At the r²SCAN level, the (131) face of Hf4GaN2 (hafnium gallium nitride) in Cmcm shows a specific surface energy of 1.97 J/m².
According to BSE on r²SCAN, Cu2HgSnSeS3 in Cm (element: S) has a BSE core-exciton binding energy of the first S K-edge peak of -0.8 eV and a linear dichroism at the S 1s absorption edge of 0.40 Mb.
According to HSE06, BiO(PO4) in P212121 has a computed minimum direct energy gap of 2.42 eV.
According to r²SCAN+rVV10, K2Cu5Te5 in Cmcm has a K0 of 31 GPa.
At the r²SCAN level, Fe4Ni5 intermetallic in I4/mmm shows a volume per atom of 11.1 Å³ per atom.
According to r²SCANh, BaPd2S4 (barium palladium sulfide) in P21/m has an E_form of -1.05 eV/atom.
At the r²SCAN level, Rb2Mn3Te4 (rubidium manganese telluride) in Ibam shows a shear modulus G of 11 GPa and a Young's modulus of 27 GPa.
According to r²SCAN+rVV10, Au2Sb in P-3m1 has a magnetic moment per atom of 0.00 μ_B/atom.
According to PBEsol, the (21-31) face of Na2Sr2Ag15 intermetallic in R-3m has a specific surface energy of 0.87 J/m².
At the r²SCAN level, Fe2Co3Ga in P-62m shows a computed band-gap energy of 0.00 eV.
According to r²SCAN, Sr5Ti5O13 (strontium titanium oxide) in P-1 has a maximum local moment m_max of 0.38 Bohr magnetons, a saturation magnetization of 0.16 T, a Fermi-level spin polarization magnitude of 97 % and an E(lowest non-FM order) − E(FM) of 16 meV per magnetic atom.
At the r²SCAN level, Sr2ZnAl7 intermetallic in P4mm shows an E_form of -0.29 eV/atom.